With r2SCAN, we obtain for an O atom (bonded to 2 In, 1 Ga and 1 Zn; 3.00 Å from the defect) at interstitial H (charge -1; as H on metal; nearest metals Ga at 1.7 Å, Zn at 1.7 Å, Zn at 3.4 Å, In at 3.6 Å and Zn at 3.6 Å) in amorphous InGaZnO4 of low density (4.75 g/cm³) (remark: not checked against measurements; a learned potential made the glass; usually not the lowest form at this charge; without the cell's charged background, about 0.2 eV higher per unit of positive charge; with the core hole its sign may differ) an O 1s binding energy shift without final-state effects, relative to the O average in the defect-free film of -0.51 eV and an initial-state ΔBE(O 1s) vs. the same atom without the defect of -0.46 eV. With r2SCAN, we obtain for an O atom (bonded to 3 In; 2.68 Å from the defect) at an O vacancy holding two H (charge +2; as one H on metal and a hydroxyl; the missing O was bonded to 3 In and 1 Zn; nearest metals In at 1.9 Å, In at 2.3 Å, Zn at 2.6 Å, In at 2.8 Å and In at 3.4 Å) in amorphous 10:1:1 indium-gallium-zinc oxide (remark: not checked against measurements; a learned potential made the glass; without the cell's charged background, about 0.2 eV higher per unit of positive charge; with the core hole its sign may differ) an O 1s binding energy shift without final-state effects, relative to the O average in the defect-free film of 0.04 eV and an initial-state ΔBE(O 1s) vs. the same atom without the defect of 0.48 eV. Calculations on an O atom (of a hydroxyl; neighbours Zn at 2.01 Å (which has 4 O), Zn at 2.09 Å (4 O), Zn at 2.18 Å (4 O); H at 0.969 Å; 0.97 Å from the defect) at interstitial H (charge +1; as a hydroxyl; nearest metals Zn at 2.6 Å, Zn at 2.7 Å, Zn at 2.8 Å, Zn at 3.0 Å and Zn at 3.0 Å) in amorphous Ga-Zn mixed oxide with a molar Ga-to-Zn ratio of 1:5 with r2SCAN (remark: not checked against measurements; a learned potential made the glass; includes a lasting rearrangement of the glass; without the cell's charged background, about 0.2 eV higher per unit of positive charge; with the core hole its sign may differ) yield an O 1s binding energy shift without final-state effects, relative to the O average in the defect-free film of 0.93 eV and an initial-state ΔBE(O 1s) vs. the same atom without the defect of 0.97 eV. Calculations on an O atom (bonded to 1 In and 3 Zn; 2.58 Å from the defect) at interstitial H (charge -1; as H on metal; nearest metals Zn at 1.8 Å, Zn at 1.9 Å, In at 2.1 Å, Zn at 2.9 Å and Zn at 3.0 Å) in amorphous In-Zn mixed oxide with a molar In-to-Zn ratio of 1:3 with r2SCAN (remark: not checked against measurements; a learned potential made the glass; usually not the lowest form at this charge; without the cell's charged background, about 0.2 eV higher per unit of positive charge; with the core hole its sign may differ) yield an O 1s binding energy shift without final-state effects, relative to the O average in the defect-free film of -0.10 eV and an initial-state ΔBE(O 1s) vs. the same atom without the defect of -0.07 eV. With r2SCAN, we obtain for an O atom (bonded to 1 In, 1 Ga and 2 Zn; 3.75 Å from the defect) at an O vacancy (charge +2; the missing O was bonded to 2 In and 1 Ga; nearest metals In at 2.2 Å, Ga at 2.5 Å, In at 2.5 Å, Zn at 3.4 Å and In at 3.9 Å) in amorphous 1:1:2 indium-gallium-zinc oxide (remark: not checked against measurements; a learned potential made the glass; includes a lasting rearrangement of the glass; without the cell's charged background, about 0.2 eV higher per unit of positive charge; with the core hole its sign may differ) an O 1s binding energy shift without final-state effects, relative to the O average in the defect-free film of -0.35 eV and an initial-state ΔBE(O 1s) vs. the same atom without the defect of -0.28 eV. Calculations on an O atom (neighbours Ga at 1.82 Å (which has 4 O), In at 2.06 Å (5 O), Zn at 2.11 Å (5 O)) in amorphous 4:2:3 indium-gallium-zinc oxide (defect-free, quenched sample 6) with r2SCAN (remark: not checked against measurements; a learned potential made the glass) yield an O 1s binding energy shift without final-state effects, relative to the O average in the defect-free film of -0.46 eV. Calculations on an O atom (bonded to 1 In, 2 Ga and 1 Zn; 2.77 Å from the defect) at an O vacancy holding one H (charge +1; as H on metal; the missing O was bonded to 1 Ga and 2 Zn; nearest metals Ga at 1.9 Å, Zn at 2.0 Å, Zn at 2.3 Å, In at 3.0 Å and Ga at 3.4 Å) in amorphous 5:1:3 indium-gallium-zinc oxide with r2SCAN (remark: not checked against measurements; a learned potential made the glass; without the cell's charged background, about 0.2 eV higher per unit of positive charge; with the core hole its sign may differ) yield an O 1s binding energy shift without final-state effects, relative to the O average in the defect-free film of 1.20 eV and an initial-state ΔBE(O 1s) vs. the same atom without the defect of 0.12 eV. With r2SCAN, we obtain for an O atom (bonded to 4 In; 3.86 Å from the defect) at an O vacancy holding two H (charge +2; as one H on metal and a hydroxyl; the missing O was bonded to 1 In, 1 Ga and 1 Zn; nearest metals Ga at 1.8 Å, Zn at 2.1 Å, In at 2.1 Å, Ga at 3.0 Å and Zn at 3.6 Å) in amorphous In-Ga-Zn oxide (In:Ga:Zn = 2:1:1) (remark: not checked against measurements; a learned potential made the glass; includes a lasting rearrangement of the glass; without the cell's charged background, about 0.2 eV higher per unit of positive charge; with the core hole its sign may differ) an O 1s binding energy shift without final-state effects, relative to the O average in the defect-free film of 0.68 eV and an initial-state ΔBE(O 1s) vs. the same atom without the defect of 0.53 eV.